DFT results

| compound | space group | system | method | result |
|---|---|---|---|---|
| Cu1 Rh1 Zr4 | Cmmm | on the lattice of Ti4RhCu | MACE-MPA-0 (machine-learned potential) | lowest zone-center optical phonon frequency (negative if imaginary) 84.45 1/cm |
| MgCrF6 | R-3 | - | PBEsol | lowest zone-center optical phonon frequency (negative if imaginary) 79.17 1/cm |
| Al1 As1 Ga4 P4 | Imm2 | - | r2SCAN | lowest zone-center optical phonon frequency (negative if imaginary) 72.66 1/cm; relative permittivity ε_r (electronic contribution, averaged over directions) 9.264; directionally averaged long-wavelength refractive index 3.044 |
| Pb5 Si3 | Amm2 | - | PET-OMAD-S (machine-learned potential) | lowest zone-center optical phonon frequency (negative if imaginary) -30.73 1/cm |